Simulation summary

Compound, System, Method, Remark, Result
vapor-phase conversion of SiHBr₃ and SiH₄ into SiH₂Br₂ and SiH₃Br by exchange of ligands, -, transition-state theory with Eckart tunneling on PBE0-D3(BJ)//ωB97X-D3(BJ), not checked against measurements, "log10 of the rate constant in cm³ molecule⁻¹ s⁻¹ (100 °C, high-pressure limit) -36.7; log10 of the rate constant in cm³ molecule⁻¹ s⁻¹ (200 °C, high-pressure limit) -31.6; log10 of the rate constant in cm³ molecule⁻¹ s⁻¹ (300 °C, high-pressure limit) -28.3; log10 of the rate constant in cm³ molecule⁻¹ s⁻¹ (400 °C, high-pressure limit) -25.9"
diamond cubic Si, "substitutional Pt dopant adjacent to Li at an interstitial site, net spin 0 μB at charge +1 and 1 μB at charge 0", hybrid DFT (HSE06), the spin is unsure; such values missed their lab check, emission width at 0 K (electron capture at charge +1) 0.10 eV; emission width at 0 K (hole capture at charge 0) 0.10 eV